Calculated properties

Mg3Ga8 (space group C2/m) / r2SCAN / L* (CIELAB colour) 93 / color coordinate a* 0.00 / colour coordinate b* 0.00 / C* 0.00
Cr1 Mn2 N1 Sn1 (space group P4/mmm, No. 123) / r2SCAN / L* (CIELAB colour) 77 / color coordinate a* 0.00 / colour coordinate b* 5 / C* 5
Ba1 K1 Pb4 (space group F-43m, No. 216) / r2SCAN / L* (CIELAB colour) 86 / color coordinate a* 2 / colour coordinate b* 16 / C* 16
C1 La2 Si2 W2 (space group C2/m, No. 12) / r2SCAN / L* (CIELAB colour) 74 / color coordinate a* 0.00 / colour coordinate b* 0.00 / C* 1
HfPdPt6 (space group P4/mmm) / r2SCAN / L* (CIELAB colour) 82 / color coordinate a* -5 / colour coordinate b* -3 / C* 5
B1 C1 Ti2 (space group Cmcm, No. 63) / r2SCAN / L* (CIELAB colour) 75 / color coordinate a* -1 / colour coordinate b* 2 / C* 2
Al20 Ce1 V2 (space group Fd-3m, No. 227) / r2SCAN / L* (CIELAB colour) 83 / color coordinate a* 3 / colour coordinate b* 1 / C* 3
Pd15 Sb1 Sn4 (space group P4/mmm, No. 123) / r2SCAN / L* (CIELAB colour) 86 / color coordinate a* 0.00 / colour coordinate b* 3 / C* 3
Cu1 Nb1 Sn1 (space group Pnma, No. 62) / r2SCAN / L* (CIELAB colour) 76 / color coordinate a* 0.00 / colour coordinate b* 3 / C* 3
Ca1 Rh2 Sn2 (space group I4/mmm, No. 139) / r2SCAN / L* (CIELAB colour) 74 / color coordinate a* 3 / colour coordinate b* 3 / C* 4
Al6 Au1 Cu1 Y2 (space group P4mm, No. 99) / r2SCAN / L* (CIELAB colour) 81 / color coordinate a* 0.00 / colour coordinate b* 2 / C* 2
Pd2Pt5P2 (space group P-1) / r2SCAN / L* (CIELAB colour) 80 / color coordinate a* 0.00 / colour coordinate b* 4 / C* 4
LaNi2Zn2 (space group I4/mmm) / r2SCAN / L* (CIELAB colour) 82 / color coordinate a* 0.00 / colour coordinate b* -2 / C* 2
Ag1 Hf8 Rh3 (space group P4/mmm, No. 123) / r2SCAN / L* (CIELAB colour) 78 / color coordinate a* -4 / colour coordinate b* 2 / C* 4
Ag2 Ga2 Sr1 (space group P4/nmm, No. 129) / r2SCAN / L* (CIELAB colour) 89 / color coordinate a* -2 / colour coordinate b* 5 / C* 6
Pd4 Sr3 Zn2 (space group C2/m, No. 12) / r2SCAN / L* (CIELAB colour) 77 / color coordinate a* 0.00 / colour coordinate b* 6 / C* 6
Ti3Ga5 (space group Cmcm) / r2SCAN / L* (CIELAB colour) 75 / color coordinate a* 0.00 / colour coordinate b* 4 / C* 4
Cu1 La1 Rh1 (space group P-6m2, No. 187) / r2SCAN / L* (CIELAB colour) 80 / color coordinate a* -2 / colour coordinate b* 3 / C* 4
Pd4 Sr2 Zn5 (space group Fmmm, No. 69) / r2SCAN / L* (CIELAB colour) 83 / color coordinate a* 2 / colour coordinate b* 12 / C* 12
Ag2 Ga4 Sr3 (space group C2/m, No. 12) / r2SCAN / L* (CIELAB colour) 83 / color coordinate a* -2 / colour coordinate b* 13 / C* 13
Hf1 Mo2 Nb1 (space group P4/mmm, No. 123) / r2SCAN / L* (CIELAB colour) 77 / color coordinate a* 3 / colour coordinate b* 3 / C* 4
Bi1 Ga4 (space group Imma, No. 74) / r2SCAN / L* (CIELAB colour) 94 / color coordinate a* 0.00 / colour coordinate b* -1 / C* 1
Co5 Si1 (space group Cmmm, No. 65) / r2SCAN / L* (CIELAB colour) 77 / color coordinate a* 3 / colour coordinate b* 2 / C* 4
La6As2SeS3 (space group C2/m) / r²SCAN+rVV10 / L* (CIELAB colour) 48 / color coordinate a* -12 / colour coordinate b* -14 / C* 19